{"compound": "A15 trivanadium silicide", "experimental value": "formation enthalpy -154.9 kJ/mol (cubic)", "method": "r2SCAN meta-GGA", "E_f [eV/atom]": -0.51}
{"compound": "Cd2Sn4Se5Te", "space_group": "P3m1", "method": "MACE-MPA-0 (machine-learned potential)", "E_f [eV/atom]": -0.43}
{"compound": "Pt4Sb", "space_group": "I4/m, No. 87", "method": "HSE06 hybrid DFT", "E_f [eV/atom]": -0.22}
{"compound": "CdLaMg2P3", "space_group": "P6_3/mmc, No. 194", "method": "HSE06 hybrid DFT", "E_f [eV/atom]": -0.92}